r2SCAN run on S_Al substitution at the Σ3 (111)[1-10] STGB in CsCl-type NiAl, 1.76 solute atoms per nm² finished: minimum S-Ni internuclear distance = 2.20 angstrom, net Bader charge of the S solute atom = -0.76 e, increase in normal expansion over the pure, solute-free grain boundary = 0.02 angstrom
r2SCAN run on NiSi in Pnma, #62, interstitial sulfur (S_i) diffusion, at rest S takes a site of Ni and pushes that atom out, at the highest saddle for diffusion along [010], S next to 4 Ni and 3 Si, host Si displaced off the lattice sites finished: shortest sulfur-nickel distance = 2.04 angstrom, shortest sulfur-silicon distance = 2.13 angstrom, off-center displacement of S from the vacancy at the nearest ideal Si site = 1.24 angstrom, S jump distance = 2.37 angstrom